1. the reaction Al(acac)(CH3)* → Al(CH3)* + acac* on Ru(0001), acac: acetylacetonate: harmonic transition-state theory on r²SCAN+rVV10//rev-vdW-DF2 (remark: the same calculation in rev-vdW-DF2 missed its lab check on barriers) decadic logarithm of the forward rate coefficient in s⁻¹ at 200 °C 2.3, decadic logarithm of the forward rate coefficient in s⁻¹ at 300 °C 4.3, decadic logarithm of the forward rate coefficient in s⁻¹ at 400 °C 5.7, log10 of the site-normalized backward rate constant in s⁻¹ at unit coverages, 300 °C 11.6
2. MoHO2F(ads) → MoO2F(ads) + H(ads) on the Mo(110) surface: harmonic transition-state theory on optB88-vdW//rev-vdW-DF2 (remark: the same calculation in rev-vdW-DF2 missed its lab check on barriers) decadic logarithm of the forward rate coefficient in s⁻¹ at 200 °C 11.6, decadic logarithm of the forward rate coefficient in s⁻¹ at 300 °C 11.9, decadic logarithm of the forward rate coefficient in s⁻¹ at 400 °C 12.1, log10 of the site-normalized backward rate constant in s⁻¹ at unit coverages, 300 °C 9.8